Simulation summary

r²SCAN predicts that C2 Hf1 Ta2(01$\bar{1}$5) surface (R$\bar{3}$m) has an E$_{vac}$ − E$_F$ of 4.12 eV. r²SCAN predicts that Ca15Eu(O2)16 (Amm2) has a formation energy of -2.08 eV/atom. r2SCAN+rVV10 gives TlGaSe2 (I4/mcm) a volumetric mass density of 6.94 g cm⁻³, a signed distance to the hull of all other phases (positive above) of -81 meV per atom and an atomization energy per atom of 3.37 eV/atom. Experimentally, TlGaSe2 (I4/mcm) has a density of 6.72 g/cm³ (TlSe type, high-pressure form II, directly measured density). r²SCAN gives Pt2Ag3F (P-3m1) a volumetric mass density of 13.50 g cm⁻³, a signed distance to the hull of all other phases (positive above) of 22 meV per atom, an atomization energy per atom of 3.90 eV/atom and a total DOS at the Fermi energy of 0.28 per eV per atom. HSE06 predicts that H2 Rb2 S1 Se1 (Pm) has an average volume per atom of 28.8 Å^3/atom. r²SCAN predicts that Co2 P2 Sm1 (I4/mmm) has a bulk modulus B of 143 GPa. r²SCAN gives C3 N4 Ti8 (R$\bar{3}$m) a formation energy of -1.50 eV/atom. r²SCAN predicts that Au1 Cu1 Ge1 Rh2 Zn2 (Imm2) has a bulk modulus B of 173 GPa. r²SCAN gives As1 Pd4 Zn1 (Pnma) a net magnetization of 0.00 μB/atom. r2SCAN+rVV10 predicts that B4 Li1 N4 (C2/m) has a calculated band gap E$_g$ of 2.33 eV. r²SCAN gives Mg5 O36 Pt1 V12(001) surface (P$\bar{1}$) (remark: perhaps lowered by a distortion) an E$_{surf}$ of 0.92 J/m². r²SCAN gives Ni1 Si2 Sr2 (C2/m) a shear modulus G of 25 GPa and an elastic modulus (E) of 64 GPa. r2SCAN+rVV10 predicts that (As2H4)(H2S)6(As4S4)4 (P-1) has a volumetric mass density of 2.87 g cm⁻³, a signed distance to the hull of all other phases (positive above) of 31 meV per atom and an atomization energy per atom of 2.99 eV/atom. r2SCAN+rVV10 predicts that Ba4Ti11O26 (P1) has a formation energy of -3.42 eV/atom. r2SCAN+rVV10 gives C2 Lu2 O7 (P4$_2$/m) an average volume per atom of 14.3 Å^3/atom. r²SCAN predicts that BaPbF$_6$ (barium hexafluoroplumbate) (R$\bar{3}$) has a formation energy of -2.96 eV/atom.